Hf₂WTiO₈ (Imm2, No. 44), (010) slab, 10.1 Å film | PET-OMat-S (machine-learned potential) | surface energy σ 0.8 J/m^2